Crystal & System & Method & Remark & Result \\
\hline
(0001) surface of β-Si$_{3}$N$_{4}$ with 6.0 OH and 6.0 NH groups per square nanometre & H2 adsorbed on a full inhibitor layer of (dimethylamino)trimethylsilane (bound by SiMe3(NMe2) + H* → SiC3H9* + C2H7N; 2.0 per nm²), in-plane cell area 1.50 nm² & transition-state theory on rev-vdW-DF2//r2SCAN+rVV10 & r2SCAN+rVV10 missed its lab check on layers' densities and losses; the slab has a lower form & log10 of the rate constant of molecular desorption in s⁻¹ (150 °C) 12.3; log10 of the rate constant of molecular desorption in s⁻¹ (250 °C) 12.2; log10 of the rate constant of molecular desorption in s⁻¹ (350 °C) 12.1; log10 of the rate constant of molecular desorption in s⁻¹ (450 °C) 12.0 \\
methylated a-SiO$_{2}$ slab modeling SiOCH, bearing 2.8 Si-CH$_{3}$ groups and 1.4 OH groups per nm² & pentakis(dimethylamido)tantalum adsorbed on a full inhibitor layer of acetic acid (bound by AcOH + OH* → C2H3O2* + H2O; 0.7 per nm²), in-plane cell area 1.45 nm² & transition-state theory on optB88-vdW//r2SCAN+rVV10 & not checked against measurements; one patch of a glass that a learned potential made; the slab may have a lower form; with estimated vibrations & log10 of the rate constant of molecular desorption in s⁻¹ (150 °C) 9.8; log10 of the rate constant of molecular desorption in s⁻¹ (250 °C) 11.7; log10 of the rate constant of molecular desorption in s⁻¹ (350 °C) 13.0 \\
amorphous Al$_{2}$O$_{3}$ film surface with an areal OH density of 7.2/nm² & bis(tert-butylimido)bis(dimethylamido)molybdenum adsorbed on a full inhibitor layer of ethanol (bound by EtOH + OH* → C2H5O* + H2O; 5.4 per nm²), in-plane cell area 1.11 nm² & transition-state theory on rev-vdW-DF2//r2SCAN+rVV10 & not checked against measurements; crowded by its periodic images; one patch of a glass that a learned potential made; the slab has a lower form; with estimated vibrations & log10 of the rate constant of molecular desorption in s⁻¹ (150 °C) 11.8 \\
Ru(0001) (clean surface) & tricarbonyl(trimethylenemethane)ruthenium adsorbed on a full inhibitor layer of C6H6 (bound by C6H6 → C6H6*; 2.5 per nm²), in-plane cell area 1.57 nm² & transition-state theory on optB88-vdW//r2SCAN+rVV10 & not checked against measurements; with estimated vibrations & log10 of the rate constant of molecular desorption in s⁻¹ (150 °C) 11.6; log10 of the rate constant of molecular desorption in s⁻¹ (250 °C) 12.7 \\
TiN(100) (clean surface) & (benzene)(1,3-cyclohexadiene)ruthenium adsorbed on a full inhibitor layer of butanethiol (bound by BuSH → C4H9S* + ½ H2; 5.6 per nm²), less one molecule per cell,, in-plane cell area 1.78 nm² & transition-state theory on optB88-vdW//r2SCAN+rVV10 & not checked against measurements; the reference layer relaxed to a lower form; with estimated vibrations & log10 of the rate constant of molecular desorption in s⁻¹ (150 °C) 9.6; log10 of the rate constant of molecular desorption in s⁻¹ (250 °C) 11.2; log10 of the rate constant of molecular desorption in s⁻¹ (350 °C) 12.3 \\
amorphous HfO$_{2}$ film surface with an areal OH density of 6.7/nm² & HfI4 adsorbed on a full inhibitor layer of aniline (bound by aniline + OH* → C6H6N* + H2O; 4.2 per nm²), in-plane cell area 1.19 nm² & transition-state theory on r2SCAN+rVV10 & not checked against measurements; one patch of a glass that a learned potential made; with estimated vibrations & log10 of the rate constant of molecular desorption in s⁻¹ (150 °C) 12.2 \\